Within optB88-vdW, a thin (010)-oriented layer of SrSn2Se3 (with a thickness of about 11 Å, orientation given in the ordered crystal's own axes) is found to have an ionization potential of 4.61 eV.

Within rVV10, a neutral Au vacancy (2-fold site) in triclinic AuTeH [P-1, no. 2] (36-site supercell) is found to have a density of states within about 0.4 eV of the Fermi energy of 0.170 states/eV per atom.

W on the Ge site in chalcopyrite zinc germanium diphosphide (site fraction 1/10) was studied in r²SCAN, where its substitution energy equals 1.85 eV.

Within r²SCAN, Sn on the vanadium site in scheelite-type scandium orthovanadate (site fraction 1/10) is found to have a cell length a of 4.881 angstrom, a lattice constant c of 10.61 angstrom, a mean distance between the dopant and its 4 nearest neighbours of 1.967 angstrom and a volume change per atom of 1.124 %.